Simulation summary

* La-doped layered hexagonal Al0.75Sc0.25N (16.7% of cation sites, layers held flat), clamped to the wurtzite phase's (0001) plane at +2% biaxial strain, one quasi-random Al28Sc12La8N48 cell: DFT (PBEsol) (remark: not checked against measurements) ΔE relative to the wurtzite film 183.4 meV per formula unit
* La-doped layered hexagonal Al0.67Sc0.33N (16.7% of cation sites, layers held flat), clamped to the wurtzite phase's (0001) plane at -3% biaxial strain, one quasi-random Al24Sc16La8N48 cell: r2SCAN meta-GGA (remark: not checked against measurements) ΔE relative to the wurtzite film 366.3 meV per formula unit
* Sc-doped layered hexagonal GaN (50% of cation sites, layers held flat), clamped to the wurtzite phase's (0001) plane at +2% biaxial strain, one quasi-random Ga24Sc24N48 cell: r2SCAN meta-GGA (remark: not checked against measurements) ΔE relative to the wurtzite film 103.5 meV per formula unit
* hexagonal layered AlN with the atomic layers fixed flat, clamped to the wurtzite phase's (0001) plane at -3% biaxial strain: DFT-LDA (remark: not checked against measurements) ΔE relative to the wurtzite film 685.1 meV per formula unit
* layered hexagonal (held flat) GaN with Gd on 8.33% of the cation sites, clamped to the wurtzite phase's (0001) plane at +3% biaxial strain, one quasi-random Ga44Gd4N48 cell: r2SCAN meta-GGA (remark: not checked against measurements) ΔE relative to the wurtzite film 383.8 meV per formula unit
* B-doped layered hexagonal Al0.75Sc0.25N (8.33% of cation sites, layers held flat), clamped to the wurtzite phase's (0001) plane at 0% biaxial strain, one quasi-random Al32Sc12B4N48 cell: r2SCAN meta-GGA (remark: not checked against measurements) ΔE relative to the wurtzite film 215.8 meV per formula unit
* B-doped layered hexagonal GaN (16.7% of cation sites, layers held flat), clamped to the wurtzite phase's (0001) plane at -2% biaxial strain, one quasi-random Ga40B8N48 cell: DFT (PBEsol) (remark: not checked against measurements) ΔE relative to the wurtzite film 445.7 meV per formula unit
* layered hexagonal AlN co-doped with 16.7 cat% Mg and 8.33 cat% Ta, held flat, clamped to the wurtzite phase's (0001) plane at 0% biaxial strain, one quasi-random Al36Mg8Ta4N48 cell: DFT (PBEsol) (remark: not checked against measurements) ΔE relative to the wurtzite film 282.5 meV per formula unit